Within r²SCAN, the (010) surface of Zr(AsO4)F [C2/m] (ending in O over ZrAsO2F) is found to have a perpendicular relaxation of the outermost oxygen atoms away from the slab's central plane of -0.05 Å.
The (10-10) surface of 2H-CuScO2 [P63/mmc] (ending in CuO2 over 2 Sc) was studied in r²SCAN, where its perpendicular relaxation of the outermost copper atoms away from the slab's central plane equals -0.14 Å and its perpendicular relaxation of the outermost oxygen atoms away from the slab's central plane equals -0.09 Å.
the Sc6Al2N(110) surface [Fm-3m, no. 225] (outermost layer a half layer of Sc, subsurface Sc2Al2N) was studied in r²SCAN, where its perpendicular relaxation of the outermost scandium atoms away from the slab's central plane equals -0.08 Å.
Within r²SCAN, the TiCrAl6(112) surface [P4/mmm, no. 123] (outermost layer TiCrAl6, subsurface TiCrAl6) is found to have a perpendicular relaxation of the outermost titanium atoms away from the slab's central plane of -0.07 Å and a perpendicular relaxation of the outermost chromium atoms away from the slab's central plane of -0.03 Å.
the Sc6CoAl2(10-10) surface [P-62m, no. 189] (outermost layer Sc, subsurface Al) was studied in r²SCAN, where its perpendicular relaxation of the outermost scandium atoms away from the slab's central plane equals -0.19 Å.
Within r²SCAN, the Zn2Sn2AsP3(20-1) surface [C2, no. 5] (outermost layer a half layer of As, subsurface Sn) is found to have a perpendicular relaxation of the outermost arsenic atoms away from the slab's central plane of -0.11 Å.
Within r2SCAN+rVV10, the CaSb2F8(20-1) surface [C2/m, no. 12] (outermost layer F, subsurface F and 2 F) is found to have a perpendicular relaxation of the outermost fluorine atoms away from the slab's central plane of 0.04 Å.
Within r2SCAN+rVV10, the BaCaSiS4(001) surface [P2_1/m, no. 11] (outermost layer Ba, subsurface S) is found to have a perpendicular relaxation of the outermost barium atoms away from the slab's central plane of -0.30 Å.
The (010) surface of NiRu2Ga3 [Cmmm] (ending in Ga over Ru) was studied in r²SCAN, where its perpendicular relaxation of the outermost gallium atoms away from the slab's central plane equals 0.10 Å.
Within r2SCAN+rVV10, the (10-17) surface of As2Se2S [R-3m] (ending in Se over As) is found to have a perpendicular relaxation of the outermost selenium atoms away from the slab's central plane of 0.15 Å.
Within r²SCAN, the (01-1) surface of Rh3Ga5 [P-1] (ending in half a plane of Ga over 2 Ga and Rh) is found to have a perpendicular relaxation of the outermost gallium atoms away from the slab's central plane of -0.38 Å.
the Ru2PdGa3(110) surface [Cmmm, no. 65] (outermost layer a half layer of Pd, subsurface Ga) was studied in r²SCAN, where its perpendicular relaxation of the outermost palladium atoms away from the slab's central plane equals -0.08 Å.
the C8H11NO7(1-10) surface [P-1, no. 2] (outermost layer HO, subsurface O) was studied in r2SCAN+rVV10, where its perpendicular relaxation of the outermost hydrogen atoms away from the slab's central plane equals -0.12 Å and its perpendicular relaxation of the outermost oxygen atoms away from the slab's central plane equals -0.07 Å.
the filled skutterudite UFe4P12(110) surface (outermost layer a half layer of Fe2P2, subsurface 2 P) was studied in r²SCAN, where its perpendicular relaxation of the outermost iron atoms away from the slab's central plane equals -0.90 Å and its perpendicular relaxation of the outermost phosphorus atoms away from the slab's central plane equals -0.21 Å.
the C20H12Cd3N14S6(11-1) surface [P-1, no. 2] (outermost layer S, subsurface S and HS) was studied in r2SCAN+rVV10, where its perpendicular relaxation of the outermost sulfur atoms away from the slab's central plane equals 0.00 Å.
the Nd2TeS2(01-11) surface [P-3m1, no. 164] (outermost layer S, subsurface Nd) was studied in r2SCAN+rVV10, where its perpendicular relaxation of the outermost sulfur atoms away from the slab's central plane equals 0.08 Å.
the BaPd2Se4(201) surface [P2_1/m, no. 11] (outermost layer 3 Se, subsurface BaPdSe) was studied in r2SCAN+rVV10, where its perpendicular relaxation of the outermost selenium atoms away from the slab's central plane equals 0.31 Å.
Within r2SCAN+rVV10, the (10-13) surface of Ba3OS2 [P-3m1] (ending in half a plane of O over Ba) is found to have a perpendicular relaxation of the outermost oxygen atoms away from the slab's central plane of -0.51 Å.
The (001) surface of SrN2 [I4/mmm] (ending in N over Sr) was studied in r²SCAN, where its perpendicular relaxation of the outermost nitrogen atoms away from the slab's central plane equals -0.03 Å.
Within r²SCAN, the TaMnSi(10-10) surface [P-62m, no. 189] (outermost layer Ta, subsurface Si) is found to have a perpendicular relaxation of the outermost tantalum atoms away from the slab's central plane of -0.19 Å.
Within r2SCAN+rVV10, the (001) surface of In3GaSb4 [I-42m] (ending in half a plane of In over 2 Sb) is found to have a perpendicular relaxation of the outermost indium atoms away from the slab's central plane of -1.37 Å.
the Mn3ZnC(111) surface [Pm-3m, no. 221] (outermost layer a half layer of C, subsurface Mn3Zn) was studied in r²SCAN, where its perpendicular relaxation of the outermost carbon atoms away from the slab's central plane equals -0.16 Å.
the cobalt diarsenide(010) surface [P2_1/c, no. 14] (outermost layer As, subsurface Co) was studied in r²SCAN, where its perpendicular relaxation of the outermost arsenic atoms away from the slab's central plane equals 0.01 Å.
the RbV3O8(001) surface [P2_1/m, no. 11] (outermost layer Rb, subsurface 2 O) was studied in r²SCAN, where its perpendicular relaxation of the outermost rubidium atoms away from the slab's central plane equals -0.28 Å.